Formula; Space group; Case; Functional; F height above the topmost atom of the film [Å]; Minimum distance between adsorbed F and its nearest Al neighbor [Å]
RuAl; Pm-3m; freestanding 0.63 nm (110) film, slab of 3 atomic layers, ordered F adlayer (7.9 atoms/nm²) on the top surface; r²SCAN; 1.28; 1.97